Calculated properties

rhombohedral LaBiFe2O6 [R32, no. 155] by SevenNet-0 (machine-learned potential) (remark: doubtful: the cell and its end members may not have kept one structure) → alloy formation enthalpy from the R-3c parent compounds LaFeO3 and BiFeO3 7.534 meV atom⁻¹